Simulation summary

At the WC level, ordered Cs₀.₂K₀.₈H in No. 12 shows a me* of 0.50 m0. At the r²SCAN level, a substitutional Ga impurity at the Al site (Ga(Al)) (site 2 of 2) in Al₃La₉N₂ in No. 164 (site fraction 1/6) shows a DOS within ~0.4 eV of EF of 0.808 states/eV per atom.